DFT results

r2SCAN molecular dynamics predicts that one impact of a neutral 50 eV Ar atom on fluorinated monoclinic HfO2(-111), with 18.3 F per nm², after adding 6.1 HF per nm² (normally incident, aimed 1.12 Å from H at depth 2.2 Å and 0.58 Å from O at depth 2.9 Å, substrate temperature 0 K, depths relative to the highest substrate atom, negative above it) (remark: the total energy wasn't well conserved; one trajectory, not a mean) has a ΔE_pot(t = 26 fs) of 1.00 eV, a ΔE_pot(t = 30.2 fs) of 4.95 eV, a ΔE_pot(t = 44.6 fs) of 16.33 eV, a ΔE_pot(t = 51.6 fs) of 18.30 eV, a ΔE_pot(t = 109.9 fs) of 27.91 eV and a ΔE_pot(t = 220.5 fs) of 19.20 eV.
r2SCAN molecular dynamics predicts that the recoil ejection of Si from the surface of Si(100)-(2×1), with one OH and one H on each dimer, and every OH on the same side of the row (kick along the outward normal to the Si atom, which has 4 Si-Si bonds to the surface and lies 3.26 Å below the highest atom, 1.18 nm² cell at 0 K, one trajectory after a recoil of 14.11 eV) has a ΔE_pot(t = 53.76 fs) of 8.08 eV, a ΔE_pot(t = 65.36 fs) of 8.90 eV, a ΔE_pot(t = 77.36 fs) of 9.84 eV, a ΔE_pot(t = 90.86 fs) of 9.73 eV, a ΔE_pot(t = 105.86 fs) of 10.10 eV and a ΔE_pot(t = 120.86 fs) of 10.44 eV.
r2SCAN molecular dynamics gives the recoil ejection of Al from the surface of initially clean Al(100) with 0.8 F atoms added per nm² (Al launched straight out along the surface normal, E_recoil = 4.996 eV, 8×Al-Al + 1×Al-F bonds, 1.16 Å under the highest atom, A = 1.27 nm², T = 0 K, one run) a ΔE_pot(t = 81.45 fs) of 3.31 eV, a ΔE_pot(t = 102.83 fs) of 3.76 eV and a ΔE_pot(t = 125.72 fs) of 4.01 eV.
r2SCAN molecular dynamics gives the recoil ejection of Al from the surface of F/H-terminated AlN(10-10) surface, with one F atop every topmost Al and one H atop every topmost N (0.93 nm² slab at 0 K, Al launched at 23.61 eV along the outward normal from 2.45 Å below the top atom, 4 bonds to substrate N, single run) a ΔE_pot(t = 4.21 fs) of 2.04 eV, a ΔE_pot(t = 8.71 fs) of 4.15 eV, a ΔE_pot(t = 12.7 fs) of 4.79 eV, a ΔE_pot(t = 17.81 fs) of 6.56 eV, a ΔE_pot(t = 23.41 fs) of 9.51 eV and a ΔE_pot(t = 28.55 fs) of 11.28 eV.
r2SCAN molecular dynamics gives the recoil ejection of Mo from the surface of uncovered Mo(100) substrate (outermost molybdenum atom, bonded to 9 Mo neighbors in the surface, launched outward along the normal with 6.766 eV, 0.79 nm² surface cell at 0 K, one trajectory) a ΔE_pot(t = 167.36 fs) of 5.87 eV, a ΔE_pot(t = 209.36 fs) of 6.05 eV and a ΔE_pot(t = 269.36 fs) of 6.06 eV.
r2SCAN molecular dynamics predicts that one impact of a neutral 25 eV Ar atom on amorphous SiO2 with fluorine, reconstructed (incident along the normal, aimed at a point 0.1 Å from the highest atom, which is F, on a line that passes 0.10 Å from F 0.8 Å above the top and 1.02 Å from Si 0.4 Å below the top, slab at 0 K, depths below the host's highest atom, negative above it) (remark: the total energy wasn't well conserved; one trajectory, not a mean; a learned potential made the glass) has a ΔE_pot(t = 109.3 fs) of 12.73 eV, a ΔE_pot(t = 309.9 fs) of 10.27 eV, a ΔE_pot(t = 513.9 fs) of 8.19 eV, a ΔE_pot(t = 708.9 fs) of 6.43 eV and a ΔE_pot(t = 945.9 fs) of 5.09 eV.
r2SCAN molecular dynamics predicts that the recoil ejection of NH from the surface of GaN(10-10) with a single OH on each outermost Ga and a single H on each outermost N (individual trajectory after a 8.318 eV surface-normal kick toward the vacuum on NH as a whole, linked to the slab by 3 N–Ga bonds, its N located 2.22 Å below the uppermost atom, 0.99 nm² cell at 0 K) has a ΔE_pot(t = 5.36 fs) of 1.56 eV, a ΔE_pot(t = 11.88 fs) of 4.74 eV, a ΔE_pot(t = 20.65 fs) of 6.14 eV, a ΔE_pot(t = 36.99 fs) of 6.73 eV, a ΔE_pot(t = 55.36 fs) of 6.89 eV and a ΔE_pot(t = 80.17 fs) of 7.35 eV.
r2SCAN molecular dynamics gives one impact of a neutral 50 eV Ar atom on pristine MgO(100) (incident along the normal, aimed at a point 0.1 Å from the middle of the widest gap between the top atoms, on a line that passes 1.40 Å from O at the top and 1.45 Å from Mg at the top, slab at 0 K, depths below the host's highest atom, negative above it) (remark: the total energy wasn't well conserved; one trajectory, not a mean) a ΔE_pot(t = 0.8 fs) of -0.05 eV, a ΔE_pot(t = 5 fs) of -0.04 eV, a ΔE_pot(t = 9.2 fs) of 0.23 eV, a ΔE_pot(t = 13.4 fs) of 2.00 eV, a ΔE_pot(t = 17.8 fs) of 9.33 eV and a ΔE_pot(t = 21.8 fs) of 18.96 eV.
r2SCAN molecular dynamics predicts that one impact of a neutral 15 eV Ar atom on substrate-free graphene (incident along the normal, aimed at a point 0.1 Å from the highest C atom, on a line that passes 0.10 Å from C at the top and 1.36 Å from C at the top, slab at 0 K, depths below the host's highest atom, negative above it) (remark: one trajectory, not a mean) has a ΔE_pot(t = 140.4 fs) of 5.92 eV.
r2SCAN molecular dynamics gives the recoil ejection of N from the surface of pristine VN(100) (0.67 nm² slab at 0 K, N launched at 8.088 eV along the outward normal from 0.09 Å below the top atom, 5 bonds to substrate V, single run) a ΔE_pot(t = 5.2 fs) of 0.90 eV, a ΔE_pot(t = 10.95 fs) of 2.83 eV, a ΔE_pot(t = 16.74 fs) of 4.68 eV, a ΔE_pot(t = 26.14 fs) of 6.28 eV, a ΔE_pot(t = 39.63 fs) of 7.11 eV and a ΔE_pot(t = 56.33 fs) of 7.34 eV.
r2SCAN molecular dynamics predicts that one impact of a neutral 50 eV Ar atom on bare Cu(111) (incident at 30° from the normal, on a line that passes 0.44 Å from Cu at the top and 1.77 Å from Cu at the top, slab at 0 K, depths below the host's highest atom, negative above it) (remark: one trajectory, not a mean) has a ΔE_pot(t = 0.8 fs) of -0.03 eV, a ΔE_pot(t = 5 fs) of -0.02 eV, a ΔE_pot(t = 9.2 fs) of 0.11 eV, a ΔE_pot(t = 13.4 fs) of 0.69 eV, a ΔE_pot(t = 17.7 fs) of 4.15 eV and a ΔE_pot(t = 22.5 fs) of 27.60 eV.
r2SCAN molecular dynamics gives the recoil ejection of H from the surface of initially clean Ge(100)-p(2×2) (asymmetric dimers) with 4.7 HCl/nm² added (single trajectory, H bonded to 1 surface Ge atom and 0.50 Å lower than the highest atom, given 3.377 eV of kinetic energy along the outward normal, 1.28 nm² supercell, T = 0 K) a ΔE_pot(t = 2.26 fs) of 1.16 eV, a ΔE_pot(t = 5.41 fs) of 2.46 eV, a ΔE_pot(t = 10.36 fs) of 2.96 eV and a ΔE_pot(t = 17.68 fs) of 3.14 eV.
r2SCAN molecular dynamics gives one impact of a neutral 50 eV Ar atom on uncovered Ru(0001) substrate (normal impact, aim point at in-plane distances of 1.49 and 1.54 Å from two outermost-layer Ru atoms, sample at 0 K, depths referenced to the topmost host atom, negative outward) (remark: one trajectory, not a mean) a ΔE_pot(t = 29 fs) of 23.68 eV, a ΔE_pot(t = 86 fs) of 31.77 eV, a ΔE_pot(t = 155.6 fs) of 29.21 eV, a ΔE_pot(t = 220.6 fs) of 21.95 eV, a ΔE_pot(t = 261.3 fs) of 18.50 eV and a ΔE_pot(t = 303.7 fs) of 18.22 eV.